Crystal, Symmetry, Case, Functional, Remark, Result
SrFeCoGe2, #119, "(101) face, top layer a half layer of Sr, then Fe and, on the other side, top layer a half layer of Sr, then Co", DFT-r2SCAN, -, mean surface energy 1.22 J/m²; mean tensile surface stress averaged over directions 0.4 N/m
chromium dinitride (CrN2), #194, "(10-10) face, top layer Cr, then 4 N, from the bulk band edges", DFT-r2SCAN, -, electron affinity 3.51 eV
fluorite-type calcium fluoride, -, "interstitial Ta diffusion, doubly positive, unpaired electrons: 1", DFT-r2SCAN, -, migration barrier (in all three dimensions) 2.92 eV
SiSeS, #12, Al(Si) center, r2SCAN+rVV10 with HSE06 band edges, further charges may be stable, transition level above valence band (0/-1) 1.04 eV; transition level below conduction band (0/-1) 2.10 eV